First-principles data

Calculations on a neutral Mg-on-Sc antisite defect in Mg₂Sc₆N in #225 (36-atom cell, from the pure elements) with SevenNet-0 (machine-learned potential) yield a formation energy E_f of 0.06 eV.
With r2SCAN+D3(BJ)-ATM+SOC, we obtain for a nanosheet of IrPS₃Se in #12 (2 layers) an electron affinity χ of 4.14 eV.
Calculations on the (101̄1) SrMn₂F₆ surface in #162 (10.5 Å film) with HSE06 yield an average nearest-neighbour interatomic distance of 2.111 Å, a distance between the top and bottom atomic planes of the slab of 9.444 Å and a minimum interatomic distance of 2.000 Å.
Calculations on the (112̄0) LiAgC₂ surface in #187 (9.4 Å film) with r2SCAN+rVV10 yield an electron affinity χ of 4.30 eV.
Calculations on Y₄RuCu₃ in #123 with PET-OMat-S (machine-learned potential) yield a K0 of 78 GPa.
With r²SCAN, we obtain for Ru₄RhAl₅ in #83 a lattice parameter a of 6.673 Å, a unit cell dimension c of 2.973 Å, a density ρ of 8.053 g/cm^3, an average nearest-neighbour interatomic distance of 2.577 Å and a minimum interatomic distance of 2.574 Å.
With HSE12s, we obtain for LuMn2C2 in Fddd an average volume per atom of 10.9 A^3/atom.
With r²SCAN, we obtain for a neutral vacancy on the Ga sublattice in YGaAl₂ in #123 (32-atom cell) a mean radial displacement of the defect's first coordination shell (positive outward) of -0.025 Å and a displacement d_max of the most displaced host atom of 0.040 Å.
Calculations on a neutral W-on-Nb antisite defect (site 3 of 3) in a sheet of Nb₃WSe₈ (36-atom cell) with HSE06 yield a DOS near EF (about ±0.4 eV) of 0.302 states/eV per atom.
Calculations on Ca3Mg4 in P63/m with r2SCAN+D3(BJ) yield a formation enthalpy of -0.01 eV/atom.
With r²SCAN, we obtain for O-site H (site 1 of 3) in GeGa₂O₄ in #40 (1 in 24) a lattice parameter a of 8.236 Å, a cell parameter along the b axis of 9.967 Å, a unit cell dimension c of 5.081 Å, a ⟨d⟩ from the doped site to its 2 NNs of 1.747 Å and a relative variation of the volume per atom of 1.374 %.
With AM05, we obtain for Sn-site Cd in PdAuSn₄ in #123 (25% Cd) a DOS near EF (about ±0.4 eV) of 0.372 states/eV per atom.
Calculations on the (110) PtAgCu₂ surface in #123 (7.9 Å film) with GGA-PBEsol (remark: doubtful) yield a DOS near EF (about ±0.2 eV) of 0.469 states/eV per atom.
With r2SCAN+SOC, we obtain for a neutral vacancy on the vanadium sublattice (site 2 of 4) in V₈GaC₄ in #2 (26-atom cell) a DOS near EF (about ±0.4 eV) of 0.608 states/eV per atom.
With rigid-ion Morse (force field), we obtain for the (001) LiCrGe₂O₆ surface in #15 (10.2 Å film) a γ_surf of 1.84 J/m^2.
With r²SCAN, we obtain for KYSiSe₃S in #4 a formation enthalpy of -1.49 eV/atom.
Calculations on a neutral Mo-on-Ta antisite defect (next to 5 Mo and 9 Ta) in TaMo in #129 (32-atom cell) with r²SCAN yield a DOS near EF (about ±0.4 eV) of 0.640 states/eV per atom.
With HSE06, we obtain for NbRh₃In₂ in #123 a calculated bandgap of 0.00 eV.
With r²SCAN, we obtain for TiMoVO₆ in #102 an average volume per atom of 10.3 A^3/atom.
With LDA, we obtain for Sb-site Sn (site 2 of 2) in Sc₄AsSb₃ in #65 (1 in 12) a DOS near EF (about ±0.4 eV) of 0.252 states/eV per atom.
Calculations on In-site Sn in La₂InBi₅ in #65 (1 in 4) with HSE06 yield a DOS near EF (about ±0.4 eV) of 0.476 states/eV per atom.
With GGA-PBEsol, we obtain for Ti2NbC in C2/m a K0 of 160 GPa.
Calculations on Ru-site Mn in LaRuIrB₂ in #119 (11.1% Mn) with rev-vdW-DF2 yield a DOS near EF (about ±0.4 eV) of 0.423 states/eV per atom.
Calculations on Sr₃CaO₄ in #221 with rSCAN yield a formation enthalpy of -3.04 eV/atom.
With GGA-PBEsol, we obtain for Nb substituting for Hf (site 2 of 2) in Hf2Zr2WC5 in R3m (1 in 6) (remark: doubtful: the cells may differ in a second way, such as a distortion that only some of them made, so their differences needn't come from the stated change) a substitution energy E_sub of 0.51 eV.
Calculations on the (100) surface of MgZn4Se5 in I-4 (4.5 Å film) with LDA yield an electron affinity χ of 3.94 eV.
With GGA-PBEsol, we obtain for the (100) surface of SrAg2GaS4 in I-42m (6.7 Å film) a work function Φ of 6.10 eV.
With r²SCAN, we obtain for Hf₂TiN₂O₃ in #38 a harmonic average of the effective mass of holes over crystal directions of 0.980 m0.
With r²SCAN, we obtain for a neutral Sc vacancy in ScCr2AlO6 in R3 (40-atom cell) a mean radial displacement of the defect's first coordination shell (positive outward) of 0.100 Å and a displacement d_max of the most displaced host atom of 0.177 Å.
With SOGGA, we obtain for Sc-site Ga (next to 2 As, 3 Sb and 1 Te) in Sc₄Sb₂AsTe in #10 (1 in 16) (remark: doubtful: it includes the strain energy of another functional's geometry) a substitution energy E_sub of 2.84 eV.
With r2SCAN+D3(BJ), we obtain for RbAgBr₃ in #87 (remark: doubtful: it includes the strain energy of another functional's geometry) a formation enthalpy of -1.22 eV/atom.
Calculations on Ga substituting for Au (11-fold site) in Au2Zn3Sn2 in P63/mmc (1 in 12) with optB88-vdW yield a DOS near EF (about ±0.4 eV) of 0.322 states/eV per atom.